First-principles data

| compound | space group | system | theory | remark | result |
|---|---|---|---|---|---|
| chalcopyrite MgSnP2 | - | Sn on the Mg site (SnMg) | DFT-HSE06 | - | trap level Et − Ev (+2/+1) 1.46 eV; trap depth Ec − Et (+2/+1) 0.63 eV; trap level Et − Ev (+1/0) 1.68 eV; trap depth Ec − Et (+1/0) 0.42 eV |
| CaGe2O5 | Pbam, No. 55 | N substituting for O (NO), Wyckoff site 4h, x = 0.16, y = 0.07, z = 0.5 | r2SCAN with HSE06 band edges | further charges may be stable | trap level Et − Ev (0/-1) 2.62 eV; trap depth Ec − Et (0/-1) 2.26 eV |
| CaTe2O5 | P21/c | C on O's site, site 4e at 0.48 0.61 0.09 | r2SCAN with HSE06 band edges | further charges may be stable | trap level Et − Ev (0/-1) 3.23 eV; trap depth Ec − Et (0/-1) 1.49 eV; trap level Et − Ev (-1/-2) 3.40 eV; trap depth Ec − Et (-1/-2) 1.32 eV |
| Sr6TiO8 | Fm-3m | Al on Ti's site | r2SCAN with HSE06 band edges | further charges may be stable | trap level Et − Ev (0/-1) 1.33 eV; trap depth Ec − Et (0/-1) 3.41 eV |
| luzonite-type In0.25Ga0.75P | - | P self-interstitial (P_{i}) | DFT-HSE06 | - | trap level Et − Ev (+3/+1) 0.17 eV; trap depth Ec − Et (+3/+1) 1.87 eV; trap level Et − Ev (+1/0) 0.74 eV; trap depth Ec − Et (+1/0) 1.30 eV; trap level Et − Ev (0/-1) 1.40 eV; trap depth Ec − Et (0/-1) 0.65 eV |
| SrGa2As2 | P2/m | C on As's site, site 2n at 0.24 0.5 0.02 | DFT-HSE06 | - | trap level Et − Ev (0/-1) 0.01 eV; trap depth Ec − Et (0/-1) 0.81 eV |
| Ba7Zr(BO3)6 | R-3, No. 148 | B vacancy (VB) | r2SCAN with HSE06 band edges | - | trap level Et − Ev (+2/+1) 0.60 eV; trap depth Ec − Et (+2/+1) 5.14 eV; trap level Et − Ev (+1/0) 1.38 eV; trap depth Ec − Et (+1/0) 4.37 eV; trap level Et − Ev (0/-1) 2.10 eV; trap depth Ec − Et (0/-1) 3.64 eV |
| CuAu-I ordered In0.5Ga0.5As | P-4m2, No. 115 | H in an interstitial position (H_{i}) | DD-RSH-CAM | - | trap level Et − Ev (+1/0) 0.80 eV; trap depth Ec − Et (+1/0) 0.00 eV |